Calculated properties

Formula  Space group  Theory  Result
Fe2Co3Si3  Amm2  GGA-PBEsol  average nearest-neighbor distance around Co (CN = 8) 2.407 Å
CoCu4NiAl6  P2/m  r²SCAN  average nearest-neighbor distance around Co (CN = 8) 2.480 Å; average nearest-neighbor distance around Cu (CN = 8) 2.538 Å
Co$_{7}$Fe$_{2}$Si$_{3}$  Immm  GGA-PBEsol  average nearest-neighbor distance around Co (CN = 8) 2.400 Å
Al$_{3}$Co$_{7}$Fe$_{2}$  Immm  GGA-PBEsol  average nearest-neighbor distance around Co (CN = 8) 2.432 Å